## β-Ga2O3 (C2/m), Be on Ga's site next to Cl on O's site, charge +1, spin 1/2, on the Ga site with 4 O at a mean 1.84 Å and the O site with 3 Ga at a mean 1.91 Å, about C1 symmetry
DD-PBE0 on HSE06 geometries results
integrated spin density summed over all Be sites: -0.01 electrons
integrated spin density summed over all Cl sites: 0.02 electrons
integrated spin density summed over all Ga sites: -0.02 electrons
integrated spin density summed over all O sites: 1.01 electrons